* ordered Mg0.5Zn0.5O [P-6m2], Cl at the O position (Cl(O)) (next to 3 Mg and 2 Zn), 1-in-16 replacement: GGA-PBEsol energy of substitution 4.28 eV
* ordered Ge1.5Si1.5N4 [Cc], C at the N position (C(N)) (site 4 of 8), 1-in-16 replacement: PBE+D3(BJ) (remark: doubtful: it includes the strain energy of another functional's geometry) energy of substitution 2.62 eV
* NbSi2C3 [P3m1], N at the C position (N(C)) (next to 1 Nb and 3 Si), 1-in-12 replacement: PET-OMat-S (machine-learned potential) energy of substitution -1.67 eV
* SiO2 [I-4], B substituting for Si, 1 in 12: GGA-PBE energy of substitution 4.09 eV
* Mg4InSb [R-3m], Ga at the Sb position (Ga(Sb)), 1-in-4 replacement: GGA-PBEsol energy of substitution 0.42 eV
* Ge3C [P-3m1], As at the Ge position (As(Ge)) (next to 4 Ge), 1-in-24 replacement: DFT-LDA (remark: doubtful: it includes the strain energy of another functional's geometry) energy of substitution 0.44 eV
* zinc-blende aluminium phosphide [F-43m], Cd at the Al position (Cd(Al)), 1-in-16 replacement: GGA-PBE (remark: doubtful) energy of substitution 2.03 eV
* SnGeSSe [Pm], Ga substituting for Ge (next to 3 S), 1 in 8: GGA-PBEsol (remark: doubtful: it includes the strain energy of another functional's geometry) energy of substitution 0.26 eV
* LiFeP [P4/nmm], Pt at the Fe position (Pt(Fe)), 1-in-8 replacement: DFT-LDA (remark: doubtful: it includes the strain energy of another functional's geometry) energy of substitution 0.15 eV
* ordered TiS0.5Se1.5 [P3m1], I at the Se position (I(Se)) (site 2 of 3), 1-in-12 replacement: r2SCAN+D3(BJ) energy of substitution 0.22 eV
* ordered Sn0.25Si0.25Ge0.5 [I-42d], Sb at the Ge position (Sb(Ge)), 1-in-16 replacement: GGA-PBEsol (remark: doubtful: it includes the strain energy of another functional's geometry) energy of substitution 0.67 eV
* 2H-silicon carbide [P6_3mc], Ge at the C position (Ge(C)), 1-in-18 replacement: r²SCAN energy of substitution 4.60 eV
* ordered Sn0.625Ge0.375 [P-43m], P at the Ge position (P(Ge)), 1-in-12 replacement: GGA-PBEsol energy of substitution 0.25 eV
* Cu2TlTe2 [I4/mmm], Cd at the Cu position (Cd(Cu)), 1-in-10 replacement: DFT-LDA (remark: doubtful: it includes the strain energy of another functional's geometry) energy of substitution 0.06 eV
* Nb2MnCoSb2 [R3m], Pt substituting for Co, 1 in 4: DFT-LDA (remark: doubtful: it includes the strain energy of another functional's geometry) energy of substitution 0.41 eV
* NbW2S6, Cl at the S position (Cl(S)) (next to 1 Nb and 2 W) in a sheet, 1-in-30 replacement: optB88-vdW (remark: doubtful: it includes the strain energy of another functional's geometry) energy of substitution -0.23 eV
* Ba2NbZrO6 [P4/mmm], Ag at the Ba position (Ag(Ba)), 1-in-8 replacement: GGA-PBE (remark: doubtful: it includes the strain energy of another functional's geometry) energy of substitution 4.71 eV
* ordered NiGe0.5Si0.5 [P2_1/m], In at the Si position (In(Si)), 1-in-8 replacement: PET-OMat-S (machine-learned potential) energy of substitution 1.10 eV
* SnGeSiN4 [Cc], In at the Sn position (In(Sn)), 1-in-4 replacement: GGA-PBEsol energy of substitution 1.42 eV
* GeSi2C2Sn [P3m1], B at the C position (B(C)) (site 4 of 4), 1-in-12 replacement: GGA-PBE energy of substitution -0.32 eV
* La2SnS5 [Pbam], Bi at the Sn position (Bi(Sn)), 1-in-4 replacement: GGA-PBE energy of substitution 0.71 eV
* MnS [R-3m], Sb substituting for Mn, 1 in 14: GGA-PBEsol energy of substitution 1.72 eV
* CdZnSSe [P3m1], In at the Cd position (In(Cd)) (site 1 of 3), 1-in-9 replacement: GGA-PBEsol energy of substitution 1.02 eV
* InGa4AlSb6 [P3m1], Si at the Ga position (Si(Ga)) (site 4 of 4), 1-in-12 replacement: PET-OMAD-S (machine-learned potential) energy of substitution 0.78 eV
* TaSiC2 [P3m1], In at the Si position (In(Si)) (site 2 of 3), 1-in-12 replacement: r²SCAN energy of substitution 2.64 eV
* 1T-HfS2 [P-3m1], Sc substituting for Hf, under +3% of biaxial strain in the (0001) plane, 1 in 9: PBE+D3(BJ) energy of substitution 0.44 eV
* half-Heusler NbCoSb, Sn at the Sb position (Sn(Sb)), 1-in-8 replacement: MACE-MPA-0 (machine-learned potential) energy of substitution -0.19 eV
* Sn2SiGe3 [P3m1], In at the Sn position (In(Sn)) (next to 3 Ge and 1 Si), 1-in-8 replacement: MS2 (remark: doubtful: it includes the strain energy of another functional's geometry) energy of substitution 0.45 eV
* HfGa2-type TiAl2, Nb at the Ti position (Nb(Ti)), 1-in-8 replacement: GGA-PBEsol energy of substitution 0.26 eV
* ordered In0.25Ga0.75P [R3m], Te at the P position (Te(P)) (site 1 of 4), 1-in-16 replacement: GGA-PBEsol (remark: doubtful) energy of substitution 1.30 eV
* In2GaAl3N6 [P3m1], Si at the Al position (Si(Al)) (site 2 of 3), 1-in-9 replacement: GGA-PBE energy of substitution 1.56 eV
* GeSi9C2 [Cm], Al substituting for Si (site 4 of 9), 1 in 18: PET-OMAD-S (machine-learned potential) energy of substitution 0.50 eV